Calculated properties

Within r²SCAN+rVV10//rev-vdW-DF2, acac ligand loss from Al(N(CH$_{3}$)$_{2}$)2(acac)* to give Al(N(CH$_{3}$)$_{2}$)2* and acac* on the Al/Ir termination of IrAl(110) (acac: acetylacetonate) (remark: the same calculation in rev-vdW-DF2 missed its lab check; the saddle has no imaginary mode on a rigid slab; the barrier may be too low, as DFT didn't follow the whole path) is found to have an activation energy from the adsorbed reactant of 1.09 eV and an E$_{TS}$ − E(gas-phase reactant) of -2.04 eV. Within CCSD(T)//ωB97X-D3(BJ), the gas-phase dissociative ionization e⁻ + HNiPr2 → (CH3)2CHNHC(CH3)2⁺ + H + 2 e⁻ (parent molecule: diisopropylamine) is found to have a 0 K thermochemical limit for the reaction of 8.66 eV. Within PBEsol + transition-state theory with r²SCAN vibrations, the Ca vacancy on the Ca termination of C15-phase Al$_{2}$Ca(111) (outermost atoms shifted to the lowest-energy configuration found without enlarging the as-cut cell) (remark: the same calculation in r2SCAN missed its lab check on pure metals' adatoms; this form of the face wouldn't be stable in equilibrium) is found to have a log10 of the single-defect diffusivity in cm² s⁻¹ at 300 °C of -6.8, a log10 of the surface-layer thickness–diffusivity product for mass transport (δD, cm^3 s^-1), 100 °C, at exact stoichiometry of -21.9, a log10 of the surface-layer thickness–diffusivity product for mass transport (δD, cm^3 s^-1), 300 °C, at exact stoichiometry of -18.2 and a log10 of the surface-layer thickness–diffusivity product for mass transport (δD, cm^3 s^-1), 400 °C, at exact stoichiometry of -17.1. Within r²SCAN+rVV10, rock-salt-structured MgO with Mg-site Be substitution (1 in 16 f.u.) ((001) film clamped to the lattice of VN, space group Cm, pseudocubic axes a ≤ b) (remark: not checked against measurements) is found to have an a of 4.095 Å, a unit cell parameter b of 4.095 Å, a lattice parameter c of 4.225 Å, a formula-unit volume of 17.71 Å³ and a largest deviation of α, β or γ from 90° of 0.2 degrees. rhombohedral LaNi$_{2}$Si (space group R-3m, No. 166) was studied in PBEsol, where its a (hexagonal axes) equals 3.971 Å and its c (hexagonal axes) equals 14.879 Å. An H atom (neighbours In at 1.75 Å (which has 4 O), Ga at 1.83 Å (4 O); nearest O at 2.38 and 2.44 Å) at an O vacancy holding two H (charge 0; as two H on metals; the missing O was bonded to 1 In and 3 Zn; nearest metals Zn at 1.9 Å, Zn at 2.1 Å, In at 2.1 Å, Zn at 2.8 Å and Zn at 3.3 Å) in amorphous In-Ga-Zn oxide (In:Ga:Zn = 3:1:1) was studied in r2SCAN (remark: such values missed their lab check, which had only other elements; a learned potential made the glass), where its ²H C_Q equals 0.076 MHz and its electric-field-gradient (EFG) asymmetry η equals 0.16. An O atom (bonded to Mo; one of 2 alike) of gaseous dichlorodioxomolybdenum (MoO2Cl2) (free gas-phase molecule) was studied in HSE06 ΔSCF on r²SCAN+rVV10 geometries (remark: its lab check passed, but lacked some of these elements), where its E$_{B}$(O 1s) (E$_{vac}$ = 0, calibrated to one experimental line) equals 538.44 eV and its O 1s BE shift from O with 2 bonded H neighbors in H$_{2}$O vapor equals -1.46 eV. the reaction SiCl2N(C(CH3)(NCH3))(CH3)* → SiClN(C(CH3)(NCH3))(CH3)* + Cl* on Sc/Si-terminated ScSi(010) (axes c < a < b) was studied in RPBE//rev-vdW-DF2, where its activation energy from the adsorbed reactant equals 0.17 eV. The reaction [C4H9S]* + MoCl5 → Cl* + [C4H9S]MoCl4 at a full inhibitor layer of butanethiol (bound by BuSH + OH* → C4H9S* + H2O; 2.7 per nm²) on amorphous TiO2 with 4.1 OH per nm² (1.46 nm² cell, gas at 10 Pa) was studied in transition-state theory on rev-vdW-DF2//r²SCAN+rVV10 (remark: not checked against measurements; from a constrained structure, not a true saddle; one patch of a glass that a learned potential made; the products lie above the transition state; with estimated vibrations), where its Arrhenius activation energy referenced to the adsorbed state at 400 °C equals 0.20 eV, its log k (base 10, k in s⁻¹) for the surface reaction from the adsorbed state at 400 °C equals 11.7 and its log10 of the reaction probability per impingement at T = 400 °C equals 0.0. the OH adlayer on the Ni/Si-terminated NiSi(010) surface (b < a < c) (slab area 1.16 × 10⁻¹⁴ cm² per cell) was studied in rev-vdW-DF2 (remark: not checked against measurements), where its average formation energy per adsorbate at a coverage of 0.9 nm⁻², relative to gas-phase H$_{2}$O and H$_{2}$ equals -1.20 eV and its average formation energy per adsorbate at a coverage of 6.9 nm⁻², relative to gas-phase H$_{2}$O and H$_{2}$ equals -1.39 eV. F at the coincidence interface of Rh(111) with bcc Ta(110) (preferred site, one solute per 0.75 nm², interface cell of 6:5 surface cells, relative rotation 19.5°, strain applied to Ta -0.4% and -2.4%) was studied in r2SCAN (remark: an idealized interface, with no sites tried inside the Ta), where its distance from the F solute to the nearest Ta atom equals 2.06 Å, its Bader charge on the F solute atom equals -0.87 e and its Voronoi volume V$_{V}$ of solute F equals 12.0 Å³. Within r²SCAN+rVV10, one Sb atom on free-standing pristine monolayer 1T-SnS2 (at the transition state for passing through) (remark: the spin state depends on the k-mesh) is found to have a Sb magnetic moment (Hirshfeld) of 0.02 μB and a total magnetic moment of 1 μB.